At the rev-vdW-DF2 level, AlH2Cp adsorbed on Al/Cu-terminated θ-CuAl2(101) shows a zero-point energy change on adsorption of 0.02 eV, a net Bader charge on the adsorbate of -0.27 e, a work function change on adsorption (one adsorbate per 1.41 nm²) of -0.32 eV and a highest harmonic wavenumber of the adsorbate of 3133 cm-1.